When Mn2IrCo2AuAl2 in Imma is calculated with SCAN+rVV10, the net magnetic moment is 1.3 μB/atom. When NbCo3Ge2 in P6_3/mmc is calculated with SOGGA, the net magnetic moment is 0.0 μB/atom. When HfMnCoPt in Pmmm is calculated with r2SCAN-L, the net magnetic moment is 1.0 μB/atom. When NdIrSb in I4_1md is calculated with HSE, the net magnetic moment is 1.1 μB/atom. In the lab, FeCo2Ga (Fm-3m) at ambient pressure shows a saturation moment per atom of 1.29 μB (at 4.2 or 5 K). We ran PBEsol+SOC on FeCo2Ga in Fm-3m (at 6 GPa) and found that its net magnetic moment is 1.2 μB/atom. We ran GGA-PBEsol on ScMnGe in P4/nmm and found that its net magnetic moment is 0.7 μB/atom. When Cr4AlN3 in P6_3/mmc (on the lattice of Ti4AlN3) is calculated with GGA-PBEsol, the net magnetic moment is 1.0 μB/atom. When ZnNi5 in Cmmm (-3% uniaxial strain along [100]) is calculated with GGA-PBEsol, the net magnetic moment is 0.3 μB/atom. We ran DFT-LDA on Ir4Co5Ni in P-6m2 and found that its net magnetic moment is 0.9 μB/atom. When BaLaNiAsO6 in Cm is calculated with GGA-PBEsol, the net magnetic moment is 0.2 μB/atom. We ran r²SCAN on Sm2CrMoO8 in I-4m2 (+3% uniaxial strain along [001]) and found that its net magnetic moment is 1.0 μB/atom. We ran r²SCAN on Ruddlesden–Popper Sr4Cr3O10 (+1.6% biaxial strain in the (001) plane) (remark: not the ground state) and found that its net magnetic moment is 0.4 μB/atom. When MoMn2Al5 in I4/mmm is calculated with GGA-PBEsol, the net magnetic moment is 0.5 μB/atom. When MnPtSeS3 in Cm is calculated with DFT-LDA, the net magnetic moment is 0.5 μB/atom. We ran r²SCAN on Ta2CrFeRu2 in C2/m (+4.5% uniaxial strain along [100]) (remark: doubtful) and found that its net magnetic moment is 0.1 μB/atom. We ran r²SCAN on Li2MnCl4 in I-42m (+0.8% biaxial strain in the (001) plane) and found that its net magnetic moment is 0.7 μB/atom. When CrInTe4 in P2/m (on the lattice of CrAuTe4) is calculated with HSE, the net magnetic moment is 0.0 μB/atom. When VCo3Se6 in R-3 is calculated with GGA-PBEsol, the net magnetic moment is 0.2 μB/atom. We ran LDA (VWN) on CoAgRu6 in P2/m and found that its net magnetic moment is 0.2 μB/atom. When TaNb2CrN4 in R3m is calculated with BEEF-vdW, the net magnetic moment is 0.3 μB/atom. When β-NiMn (-1% uniaxial strain along [001]) is calculated with v2-sregTM, the net magnetic moment is 2.2 μB/atom. When ordered Ta0.5Nb0.5Co2 in P-3m1 (P-3m1 order with 38% unlike pairs) is calculated with HSE12s, the net magnetic moment is 1.6 μB/atom. We ran HISS on ScMn2 in Fd-3m (on the lattice of ScOs2) and found that its net magnetic moment is 2.1 μB/atom. We ran MS-PBEl on La3MnFeSb3O14 in R-3m and found that its net magnetic moment is 0.4 μB/atom.